First-principles data

ordered CdBeS0.5Se1.5 [No. 156] / TM / formation energy: -0.6 eV per atom
ordered TiTa0.5Nb0.5Ge [No. 115] / HISS+SOC / density of states within about 0.2 eV of the Fermi level: 0.429 states/eV per atom